| Compound | Symmetry | Case | Theory | Generalised configuration coordinate offset ΔQ between the +1 and 0 charge states [amu^½ Å] | max. atomic displacement, +1/0 [Å] |
|---|---|---|---|---|---|
| bixbyite In2O3 | #206 | Al_In center, on the In site with 6 O neighbours at a mean 2.18 Å, net spin 1 μB at charge +1 and 0 μB at charge 0, in a metastable form at charge +1 | DD-r2SCAN | 3.05 | 0.22 |